formula & symmetry & method & volume per atom [Å³/atom] \\
\hline
YB$_6$ & Pm$\bar{3}$m, No. 221 & GGA-PBEsol & 9.8 \\